First-principles data

bare β-Ga2O3(010), reaction Ga* + Al(C2H5)3(g) → [1 Al in Ga's place]* + Ga(C2H5)3(g) at a top Ga atom (originally bonded to 3 O), 1.37 nm² cell
functional: ωB97M-V//r²SCAN+rVV10
remark: not checked against measurements; the surface is metastable, as it has a lower form
calculated reaction energy of the conversion reaction: -2.39 eV

product complex (PC) for the ligand exchange SnCl$_{4}$(g) + Ga(CH$_{3}$)$_{3}$(g) → Sn(CH$_{3}$)Cl$_{3}$(g) + Ga(CH$_{3}$)$_{2}$Cl(g), singlet
functional: ωB97X-D3(BJ)
Sn-Cl internuclear distance for the bond broken in going from reactants to products: 2.86 Å
MBO of the Sn–Cl bond that breaks in the reaction: 0.33
Ga-C internuclear distance for the bond broken in going from reactants to products: 4.36 Å
MBO of the Ga–C bond that breaks in the reaction: 0.00
Sn–C distance (bond formed in the reaction): 2.10 Å
MBO(Sn–C) for the bond formed during the reaction: 1.09

reaction Ru(cymene)(chd)* + O* → Ru(cyclo[CH2CHCHCHCHCH])(cymene)* + OH* on Ru(0001) precovered with 5.0 O per nm², 1.59 nm² cell, chd: 1,3-cyclohexadiene, cymene: p-cymene
functional: rev-vdW-DF2
d$_{TS}$(C-H), breaking bond: 1.39 Å
r(H···O) of the newly forming bond in the transition structure: 1.24 Å
magnitude of the imaginary frequency at the transition state in the rigid-slab approximation: 1469 cm⁻¹
net QTAIM charge on the adsorbate in the transition state: 0.02 e
zero-point energy correction to the forward activation energy: -0.13 eV

ZrHfO$_{4}$ [Pc], Al replacing Zr complexed with F replacing O, polar orthorhombic phase, Hf and Zr in alternate (001) planes, charge -1, spin 1/2, on the O site with 1 Hf and 2 Zr at a mean 2.11 Å, about C1 symmetry, nucleus: F with 1 Al at 1.93 Å, 1 Hf at 2.42 Å and 1 Zr at 2.47 Å, part of the defect, 2.47 Å from the atom with the most spin
functional: PBEsol on HSE06 geometries
∫(ρ↑ − ρ↓) dV over the atom's Voronoi cell: 0.046 electrons

amorphous oxide of Ga and Zn in the atomic ratio 5:1, Ga atom (bonded to 5 O at 1.86 to 2.15 Å), defect-free, quenched sample 3
functional: LAK on r²SCAN geometries
remark: such values missed their lab check; a learned potential made the glass
⁷¹Ga quadrupole coupling constant (C_Q): -14.2 MHz

amorphous InGaZnO_x (In/Ga/Zn molar ratio 2/3/1), In atom (bonded to 6 O; 3.84 Å from the defect) at an O vacancy with one H 2.9 Å away (charge -1; as H on metal; the missing O was bonded to 2 In and 2 Ga; the metals nearest to the vacant site are Zn at 0.9 Å, In at 2.2 Å, In at 2.4 Å, Ga at 2.6 Å and Zn at 3.4 Å)
functional: r²SCAN
remark: not checked against measurements; a learned potential made the glass; metals trap two of the electrons, and in HSE06 such forms are almost never as stable as charge +1; without the cell's charged background, about 0.2 eV higher per unit of positive charge; with the core hole its sign may differ
In 1s binding energy shift in the initial-state approximation, relative to the In mean in the pristine film: -0.14 eV
initial-state ΔBE(In 1s) vs. the same atom without the defect: 0.04 eV

HfSSe (Se-Hf-S from the bottom) on GaSe bilayer in AbbA AcB stacking, sites lettered from the bottom, anions in capitals, strained to a common lattice
functional: HSE06-D3(BJ) on r²SCAN+rVV10 geometries
remark: not checked against measurements
Δφ (electrostatic potential in vacuum, above minus below): -1.1 mV

TiZrPb$_{2}$O$_{6}$ [R3m], Pt replacing Pb, on the 3a site with 9 O neighbours at a mean 2.77 Å
functional: r²SCAN with HSE06 band edges
remark: such peaks were too low in GaN
free-to-bound emission peak (radiative electron capture, initial q = +2): 2.41 eV